First-principles data

Crystal; Case; Theory; Remark; Result
oxygen vacancy (V_O) close to the interface between amorphous Al2O3 and amorphous InGa3Zn2O8; 0.3 Å into the a-InGa3Zn2O8 from interface 1; TASK; "one site in one model; a metastable level in HSE06; the same calculation in HSE06 missed its lab check"; Et − Ev (+1/0), a-InGa3Zn2O8 1.34 eV
complex of a Ga vacancy and 3 added H near the a-HfO2/a-InGa3Zn2O8 interface; 3.0 Å into the a-InGa3Zn2O8 from interface 1; HISS; "one site in one model; a metastable level in HSE06; includes a wider rearrangement of the stack; an unsure charge correction; the same calculation in HSE06 missed its lab check"; "Et − Ev (+3/+2), a-InGa3Zn2O8 2.49 eV; Et − Ev (+2/0), a-InGa3Zn2O8 1.92 eV"